[r²SCAN+rVV10] O vacancy near the interface of SiO₂ on the ±c polar faces of 4H-SiC, 3.5 Å into the amorphous SiO2 from interface 1, the Si face, (0001), of 4H-SiC against SiO2, total charge 0, reaction: Si-Si + NH3 → Si-NH2 + H-Si (remark: one path at one site in one model; the bonds that change differ from those named; not checked against measurements): energy of the initial state relative to the neutral site alone and NH3 in the gas = -0.90 eV, energy of the final state relative to the neutral site alone and NH3 in the gas = -1.30 eV